[BEEF-vdW] Cu₅Ta, slab cut parallel to the (101) plane, ~10 Å thick ({301} of the parent tetragonal lattice), outermost Cu replaced by Pt: electron work function = 5.2 eV
[r2SCAN] RuIrO4 in I41md: stiffness matrix element C33 = 633.8 GPa, stiffness matrix element C44 = 119.2 GPa, isotropic Poisson ratio (VRH) = 0.336, polycrystalline longitudinal elastic wave velocity v_l = 6.810 km s⁻¹, isotropic aggregate V_S = 3.385 km s⁻¹, Debye temperature from elastic constants = 516.5 K
[LDA] Ca3N2 in R-3c, (10-10) surface, 7.1 Å film (remark: doubtful: it includes the strain energy of another functional's geometry): surface formation energy = 1.1 J/m^2
[HSE06] Ni₄IrLa₂Sb₃ in P4̄m2, substitutional Sn impurity at the Sb site (Sn_Sb) (4-fold site), 8.33% Sn substitution: mean density of states in a window of roughly ±0.4 eV centred on E_F = 0.570 states/eV per atom